DFT results

DFT (r2SCAN) predicts that Cs₂GeAs₂ in Ibam has a G of 7 GPa and an elastic modulus of 18 GPa. r2SCAN+U gives SrCo₇F₁₆ in Fm3̄m (remark: the magnetic order is undecided) a net magnetization of 0.12 Bohr magnetons per atom. DFT (r2SCAN) predicts that BiNiO4 in I41md has a net magnetization of 0.17 Bohr magnetons per atom. DFT (r2SCAN) gives ZrNbGa₂Al₂ in C2/m a ρ_calc of 6.16 g/cc, an atomisation energy per atom of 4.65 eV/atom and a D(EF) of 0.312 per eV per atom. DFT (r2SCAN) gives the Zr₄N₅H(130) surface in I4 (remark: on (130), N next to Zr, H to N) a final-state energy for NH₃ dissociation onto adjacent sites (r2SCAN) of -1.24 eV. r2SCAN+rVV10 predicts that BeZnAsI in P2₁/m has a K0 of 32 GPa. r2SCAN+U+rVV10 gives the (021̄) face of CuCrO₄ (cupric chromate) in P1̄ a surface energy γ of 0.51 J/m². hybrid DFT (HSE06) gives Sn₂TeSe in R3m a theoretical direct gap Eg^dir of 0.24 eV. DFT (r2SCAN) gives the ZrFeSb(110) surface in F4̄3m a surface energy γ of 1.43 J/m². DFT (r2SCAN) predicts that Ta₂₉AsN₅₀ in Amm2 has a ρ_calc of 9.82 g/cc, an energy above the convex hull of competing phases of 38 meV/atom and an atomisation energy per atom of 7.11 eV/atom. DFT (r2SCAN) gives the HgZnSi₂As₄(100) surface in I4̄ an ionisation energy of 5.16 eV. G₀W₀@r2SCAN predicts that GeSi₁₁C₁₂ in Pm (against: water) has a theoretical fundamental band gap from G₀W₀ of 3.45 eV. the study of adsorption in HSE06 (starting from r2SCAN's structures) predicts that the (010) surface of AgGaV2O7 in P21/c (slab: large) has an OH adsorption energy (HSE06) of 1.96 eV. DFT (r2SCAN) gives LuHfO3Br in P21/c an average volume per atom of 15.9 Å³ per atom. hybrid DFT (HSE06) predicts that Cd₄Te₂SeS in R3m has a theoretical Eg of 0.97 eV. r2SCAN+rVV10 gives Cs₂CuSbSe₄ in Fddd a G of 6 GPa and an elastic modulus of 17 GPa.